Computed values

At the r2SCAN level, Zn4Ga5Al3O16 (Pmma, No. 51) shows a mean atomic volume of 10.0 Å3/atom.